Calculated properties

formula & symmetry & case & functional & remark & result \\
\hline
LaRuRhSiP & C2 & - & PBEsol & - & volume 17 Å³ per atom \\
monoclinic Al$_2$GaIn$_2$As$_5$ & C2/m & - & HSE06 & - & calculated band gap 0.0 eV \\
cubic Os$_4$Mo$_4$V$_5$Ta$_3$ & P-43m & - & revTPSS & - & density of states within about 0.4 eV of the Fermi level 0.501 states/eV per atom \\
rhombohedral Pt$_3$Ru$_2$ & R-3m & Pd incorporated on the Pt sublattice (Pd$_\text{Pt}$) (next to 12 Pt), 1 in 21 & r²SCAN & - & density of states within about 0.4 eV of the Fermi level 1.023 states/eV per atom \\
SrCaHf2Sb4 & P2/m & - & r²SCAN & - & volume 29 Å³ per atom \\
orthorhombic NiSrF$_4$ & Cmc2$_1$ & - & HSE06 & not the ground state & largest spin moment on one atom 1.800 μB \\
Ba2Cu3VS6 & C2/c & - & PBEsol & - & energy of formation -1.1 eV per atom \\
monoclinic Sn$_5$Te$_6$ & C2/m & Se incorporated on the Te sublattice (Se$_\text{Te}$) (site 1 of 3), 1 in 18 & LDA & doubtful: it includes the strain energy of another functional's geometry & substitution energy -0.2 eV \\